Computed values

According to r2SCAN+rVV10, aniline adsorbed on dried amorphous SiO2, with strained, exposed Si and 1.4 free OH per nm² (1.45 nm² cell) (remark: one patch of a glass that a learned potential made; the slab has a lower form) has a shift in the slab cell's dipole moment caused by adsorption (positive end towards vacuum counted as positive) of 0.74 e Å, a shift in the adsorption energy due to zero-point vibrations of 0.11 eV and an adsorption entropy from harmonic vibrational frequencies at 250 °C and 1 bar of -197 J/(mol K).